Task: estimate the DFT-PBEsol result for ZrTiN2O (Cm) (-0.8% uniaxial strain along [100]).
Answer: a-axis length 13.01 Å, b-axis lattice constant 3.189 Å, unit cell dimension c 8.001 Å, volumetric mass density 5.624 g/cm3, mean nearest-neighbour (NN) spacing 2.029 Å and shortest bond length from Zr to its first coordination sphere 2.095 Å

Q: What does DFT-PBEsol give for monoclinic TiVO4 (Pc, #7) (under +3.38% shear between [001] and [010])?
A: The mean nearest-neighbour (NN) spacing is 1.851 Å, the shortest bond length from Ti to its first coordination sphere is 1.825 Å and the longest Ti bond length in the first coordination shell is 2.180 Å.

Task: estimate the rev-vdW-DF2 result for hexagonal ordered W0.5Mo0.5SSe (P-6m2, #187).
Answer: a-axis length 3.232 Å, unit cell dimension c 12.76 Å, volumetric mass density 7.221 g/cm3, mean nearest-neighbour (NN) spacing 2.477 Å, shortest bond length from S to its first coordination sphere 2.431 Å and longest S bond length in the first coordination shell 2.431 Å

Q: What does DFT (LDA) give for tetragonal Ba2SnTiO6 (P4/mmm, #123) (initial symmetry Pmm2) (remark: doubtful: it includes the strain energy of another functional's geometry)?
A: The E_form is -3.1 eV atom⁻¹.